At the r2SCAN+D3(BJ) level, W3MoS8 in P-6m2 shows a lattice parameter along the a axis of 3.168 Å and a cell length c of 24.79 Å.